crystal	symmetry	functional	result
LaBe2H7	P21/m, #11	r2SCAN	magnetic moment per atom 0.00 μB per atom
BaP2N4	Imm2, #44	r2SCAN	calculated E_gap 4.21 eV